Task: estimate the SCAN+rVV10 result for YCsTe$_{2}$ (No. 164).
Answer: average electron effective mass 0.48 m₀

Q: What does PET-OMAD-S (machine-learned potential) give for Zn$_{2}$HgCdTe$_{4}$ (No. 111)?
A: The lowest zone-center optical phonon frequency (negative if imaginary) is 25.91 1/cm.

Q: What does LDA give for Ga$_{3}$Tl$_{3}$S$_{3}$Te$_{2}$Se (No. 157)?
A: The incompressibility is 28 GPa.

Task: estimate the SevenNet-0 (machine-learned potential) result for ordered AgGaSe₀.₅S₀.₅Te (P1).
Answer: Hill shear modulus 11.60 GPa, E$_{Hill}$ 31.89 GPa, Voigt-Reuss-Hill Poisson ratio ν$_{VRH}$ 0.374, longitudinal sound velocity v$_{l}$ (polycrystalline) 3.264 km/s, transverse sound velocity v$_{t}$ of the polycrystalline aggregate 1.464 km/s and Debye temperature from elastic constants 162.6 K

Task: estimate the evGW@r²SCAN result for SnSi$_{3}$ (No. 156) (uniaxial strain ∥ [0001]: -3%).
Answer: calculated band gap 0.58 eV

Q: What does r2SCAN give for GaHg$_{2}$CuTe$_{4}$ (No. 82)?
A: The atomic volume is 31.1 Å³/atom.

Q: What does SCAN give for Ge$_{3}$Si$_{2}$ (No. 44)?
A: The calculated band gap is 0.55 eV.
Experimentally, Si0.4Ge0.6 (alloy, amorphous) has an optical gap of 1.41 eV (film, hydrogenated alloy).

Task: estimate the HSE06 result for InGaNBi (No. 156).
Answer: atomic volume 23.3 Å³/atom

Task: estimate the PET-MAD-S 1.6 (machine-learned potential) result for AgIn2AlF6 (Fm-3m) (remark: without LO-TO splitting).
Answer: top zone-centre optical mode 564 1/cm

Task: estimate the PBEsol result for Al5P2As3 (R3m) (remark: without LO-TO splitting).
Answer: top zone-centre optical mode 449 1/cm

Q: What does LDA give for Ba2LuSbO6 (Fm-3m)?
A: The atomic volume is 14.1 Å³/atom.

Task: estimate the PBEsol result for ScTi3N4 (Cmmm).
Answer: Debye temperature from elastic constants 937.2 K